Calculations on Sc on Al's site in α-Al2O3 (R-3c) (charge 0, atom: Al with 6 O at 1.86 to 1.97 Å, 3.7 Å from the defect) with PBEsol ΔSCF on r²SCAN geometries (remark: such values missed their lab check, which had only other elements) yield a core-level Al 2p binding-energy shift (relative to the perfect crystal) of 0.03 eV.

Calculations on an Al atom (bonded to 5 O at 1.82 to 1.93 Å; 6.4 Å into the amorphous Al2O3 from the interface) in a stack of Al2O3 on the Ga-terminated GaAs(001) surface with r²SCAN ΔSCF on HSE06 geometries (remark: atoms' shifts narrowly missed their lab check; one small model of the interface; the frozen core made Al's shifts 12% off in test molecules) yield a core-level Al 2p binding-energy shift (relative to the mean line inside the amorphous Al2O3) of 0.89 eV.

Calculations on C replacing Al in wurtzite AlN (P63mc, hexagonal) (charge +1, atom: Al with 4 N at 1.86 to 2.00 Å, 3.1 Å from the defect) with HSE06 ΔSCF on r²SCAN geometries (remark: such values missed their lab check, which had only other elements) yield a core-level Al 2p binding-energy shift (relative to the perfect crystal) of 0.69 eV.

Calculations on an Al antisite on the As site in zincblende AlAs (charge -2, atom: Al with 4 Al at 2.44 to 2.45 Å, part of the defect) with PBEsol ΔSCF on r²SCAN geometries (remark: such values missed their lab check, which had only other elements) yield a core-level Al 2p binding-energy shift (relative to the perfect crystal) of -3.73 eV.

With PBEsol ΔSCF on HSE06 geometries, we obtain for an Al atom (bonded to 4 O at 1.71 to 1.86 Å; 2.3 Å from the defect's centre; 2.8 Å into the amorphous Al2O3 from the interface) at interstitial H (charge +1; 4.0 Å into the amorphous Al2O3 from the interface) in a stack of all-amorphous Al2O3-on-SiO2 stack (remark: atoms' shifts narrowly missed their lab check; one small model of the interface; the frozen core made Al's shifts 12% off in test molecules) a core-level Al 2p binding-energy shift (relative to the same atom without the defect) of 1.37 eV, an initial-state part of the Al 2p shift (relative to the same atom without the defect) of 1.36 eV and a final-state (screening) part of the Al 2p shift (relative to the same atom without the defect) of 0.01 eV.

With r²SCAN ΔSCF, we obtain for an Al atom (bonded to 5 O at 1.78 to 2.09 Å; 2.1 Å from the defect's centre; 3.8 Å into the amorphous Al2O3 from the electrode's outer plane) at interstitial H (2.5 Å into the amorphous Al2O3 from the electrode's outer plane) in a stack of amorphous Al2O3 between TiN(001) electrodes with 5.2 more O per nm² (remark: atoms' shifts narrowly missed their lab check; one small model of the interface; the stack has a lower, rebuilt form; the shift's zero is unsure by a few tenths of an eV; the frozen core made Al's shifts 12% off in test molecules) a core-level Al 2p binding-energy shift (relative to the mean line 3 to 5.5 Å from the metal in the amorphous Al2O3 without the defect) of 0.28 eV.

With r²SCAN ΔSCF on HSE06 geometries, we obtain for an Al atom (bonded to 3 O at 1.74 to 1.85 Å and 1 Al at 2.65 Å; 1.6 Å from the defect's centre; 4.6 Å into the amorphous Al2O3 from the interface at the Ga face (0001) of GaN) at an O vacancy (charge 0; 4.8 Å into the amorphous Al2O3 from the interface at the Ga face (0001) of GaN) in a stack of GaN(0001) with an overlayer of Al2O3 (remark: atoms' shifts narrowly missed their lab check; one small model of the interface; the glass has partly ordered; the frozen core made Al's shifts 12% off in test molecules) a core-level Al 2p binding-energy shift (relative to the same atom without the defect) of -0.78 eV.

Calculations on an Al atom (bonded to 6 O at 1.81 to 2.02 Å; 2.1 Å into the amorphous Al2O3 from the interface) in a stack of all-amorphous Al2O3-on-InGaZn4O7 stack with PBEsol ΔSCF on HSE06 geometries (remark: atoms' shifts narrowly missed their lab check; one small model of the interface; the frozen core made Al's shifts 12% off in test molecules) yield a core-level Al 2p binding-energy shift (relative to the mean line inside the amorphous Al2O3) of -0.45 eV, an initial-state part of the Al 2p shift (relative to the mean line inside the amorphous Al2O3) of -0.28 eV and a final-state (screening) part of the Al 2p shift (relative to the mean line inside the amorphous Al2O3) of -0.17 eV.

Calculations on an Al atom (bonded to 6 O at 1.87 to 2.09 Å; bonded to the added O; 3.3 Å into the amorphous Al2O3 from the electrode's outer plane) at interstitial O (3.5 Å into the amorphous Al2O3 from the electrode's outer plane) in a stack of amorphous Al2O3 between Mo(110) electrodes with 6.2 more O per nm² with r²SCAN ΔSCF (remark: atoms' shifts narrowly missed their lab check; one small model of the interface; the stack has a lower, rebuilt form; includes a wider rearrangement of the stack; the frozen core made Al's shifts 12% off in test molecules) yield a core-level Al 2p binding-energy shift (relative to the same atom without the defect) of -0.31 eV.

With PBEsol ΔSCF on HSE06 geometries, we obtain for an Al atom (bonded to 4 O at 1.74 to 1.79 Å; 3.5 Å from the defect's centre; 3.7 Å into the amorphous Al2O3 from the interface) at an O vacancy (charge +2; 5.4 Å into the amorphous Al2O3 from the interface) in a stack of amorphous Al2O3 on β-Ga2O3(-201) (remark: atoms' shifts narrowly missed their lab check; one small model of the interface; the glass has partly ordered; includes a wider rearrangement of the stack; atoms move off their sites; the frozen core made Al's shifts 12% off in test molecules) a core-level Al 2p binding-energy shift (relative to the same atom without the defect) of 0.34 eV, an initial-state part of the Al 2p shift (relative to the same atom without the defect) of 0.38 eV and a final-state (screening) part of the Al 2p shift (relative to the same atom without the defect) of -0.04 eV.

Calculations on an Al atom (bonded to 5 O at 1.77 to 1.99 Å; 2.1 Å from the defect's centre; 1.9 Å into the amorphous Al2O3 from the interface at the Ga face (0001) of Al0.25Ga0.75N) at an O vacancy (charge +2; 0.8 Å into the amorphous Al2O3 from the interface at the Ga face (0001) of Al0.25Ga0.75N) in a stack of Al0.25Ga0.75N(0001) with an overlayer of Al2O3 with PBEsol ΔSCF on HSE06 geometries (remark: atoms' shifts narrowly missed their lab check; one small model of the interface; the glass has partly ordered; the frozen core made Al's shifts 12% off in test molecules) yield a core-level Al 2p binding-energy shift (relative to the same atom without the defect) of 1.12 eV, an initial-state part of the Al 2p shift (relative to the same atom without the defect) of 1.07 eV and a final-state (screening) part of the Al 2p shift (relative to the same atom without the defect) of 0.05 eV.

Calculations on an Al atom (bonded to 5 O at 1.73 to 2.00 Å; 4.1 Å into the amorphous Al2O3 from the electrode's outer plane) in a stack of amorphous Al2O3 between Pt(111) electrodes with PBEsol ΔSCF on r²SCAN geometries (remark: atoms' shifts narrowly missed their lab check; one small model of the interface; the shift's zero is unsure by a few tenths of an eV; the frozen core made Al's shifts 12% off in test molecules) yield a core-level Al 2p binding-energy shift (relative to the mean line 3 to 5.5 Å from the metal in the amorphous Al2O3) of -0.65 eV, an initial-state part of the Al 2p shift (relative to the mean line 3 to 5.5 Å from the metal in the amorphous Al2O3) of -0.64 eV and a final-state (screening) part of the Al 2p shift (relative to the mean line 3 to 5.5 Å from the metal in the amorphous Al2O3) of -0.01 eV.